La$_{2}$SOTe (I$\bar{4}$m2, No. 119) | SevenNet-0 (machine-learned potential) (remark: doubtful: the cell and its end members may not have kept one structure) | ΔE$_{mix}$ vs. I4/mmm La$_{2}$O$_{2}$Te and I4/mmm La$_{2}$S$_{2}$Te: 225.4 meV/atom